Calculations on SiCl2I2 adsorbed on Co/Si-terminated CoSi2(110) with optB88-vdW//rev-vdW-DF2 (remark: the same calculation in rev-vdW-DF2 missed its lab check on binding energies) yield a ΔG_ads (harmonic approximation, 200 °C, 10 Pa) of 0.27 eV, a ΔG_ads (harmonic approximation, 300 °C, 10 Pa) of 0.53 eV and a ΔG_ads (harmonic approximation, 400 °C, 10 Pa) of 0.80 eV.